Calculated properties

[ωB97M-V/SMD//B3LYP-D4] NH3-assisted hydrolysis of the Si–N bond in the SiCN cluster model Si(CH3)3-NHSiH3 in aqueous solution, extra explicit waters: 3, etchant: 1 M, mechanism: associative (remark: this method missed its lab check; the change with temperature is unreliable; ωB97M-V's Si-N barriers are far below those from measured etch rates): Gibbs free energy barrier at 80 °C (largest rise from the reactants or any preceding minimum) = 128.1 kJ/mol, log10(k_Eyring/s⁻¹) per bond at 80 °C with 1 mol/L etchant = -6.1
[RPBE//r2SCAN+rVV10] bare anatase TiO2(001) surface, etch step *TiCl3 + HCl(g) → *TiCl3-Cl + H (on 1 Cl) (HCl splitting its H-Cl bond; once the site has reacted with 3 HCl), 1.28 nm² slab cell (remark: not checked against measurements; the surface is metastable, as it has a lower form): binding energy of the reactant on the surface before reaction (negative if bound) = 0.15 eV
[rev-vdW-DF2] bare CoSi2(111), ending in a Si-Co-Si trilayer, ordered monolayer of the thiol C6H6S (R-SH → RS* + ½ H2, R = phenyl), 3.28 molecules per nm², 2 per cell (remark: this kind of calculation missed its lab check): monolayer height, measured from the uncoated surface's highest atom to the molecules' highest atom with H omitted = 4.5 angstrom
[RPBE//rev-vdW-DF2] Al(CH3)3* → Al(CH3)2* + CH3* over RhAl(110) terminated by Al and Rh, F precoverage 11.9 nm⁻², slab cell with a surface area of 1.01 nm² (remark: the layer has a lower arrangement that the search missed; the saddle has no imaginary mode on a rigid slab; the surface itself rearranges; counts from the reactant's rearranged layer; may include a further rebuilding of the surface; it binds differently on the clean surface; the clean surface's value is doubtful): TS energy shift, covered minus clean surface, gas-referenced = 0.15 eV